DFT results

n = 3 Ruddlesden–Popper Sr4Ti3O10 / r2SCAN+U+rVV10 / density 5.09 g/cm³ / energy above competing phases -1 meV/atom
CaCu2O2 (I41/amd) / r2SCAN+U+rVV10 / density 5.19 g/cm³ / energy above competing phases 31 meV/atom
Sc2AsS (I41/amd) / r2SCAN / density 4.27 g/cm³ / energy above competing phases 0 meV/atom / cohesive energy 5.35 eV/atom / states at Fermi level 0.38 per eV per atom
Hg3HfS2Cl6 (P2_1/c, no. 14) / r2SCAN+rVV10 / density 5.68 g/cm³ / energy above competing phases -36 meV/atom / cohesive energy 3.18 eV/atom